Calculated properties

Q: What does DFT-PBEsol give for Bi6O12W (R-3)?
A: The volume is 15.1 Å³/atom.

Q: What does DFT-r2SCAN give for AuGeY2 (Amm2) (on the lattice of Y2PdGe)?
A: The density of states within about 0.2 eV of the Fermi level is 0.386 states/eV per atom and the mean Fermi velocity is 4.144 10⁵ m/s.